defect chalcopyrite zinc aluminum selenide by GGA-PBEsol -> calculated band gap Eg 2.2 eV [experiment: band gap 3.68 eV (single crystal, 10 K, direct, from A exciton series limit, E||c, excitonic reflection spectra)]
Be1 Cd1 S1 Se1 [P3m1], -3.6% biaxial strain in the (0001) plane by HSE06@PBE -> calculated band gap Eg 1.4 eV